compound & symmetry & case & method & density of states within about 0.4 eV of the Fermi level [states/eV per atom] & energy relative to the unstrained cell [meV/atom] & mean in-plane stress, positive in tension [GPa] \\
\hline
orthorhombic Zr$_2$TiCo$_2$Si$_3$ & Cmc2$_1$ & biaxially strained by +2% in the (001) plane, cell otherwise fixed & HISS & 0.438 & 15.86 & 8.384 \\